PBEsol gives orthorhombic LuFeSi in Pnma a density of 9.40 g/cm³ and a states at Fermi level of 1.10 per eV per atom.